Task: estimate the LDA result for the neutral point defect Se(Hg) (next to 4 Te) in ordered HgSe0.5Te0.5 (space group R3m) (32-atom cell, chemical potentials of the pure elements) (remark: doubtful: it includes the strain energy of another functional's geometry).
Answer: formation energy 1.8 eV

Task: estimate the r2SCAN result for the neutral point defect V(Sc) (12-fold site) in Sc3Si (space group Pnma) (Sc-rich environment, 32 atoms per supercell).
Answer: formation energy 2.8 eV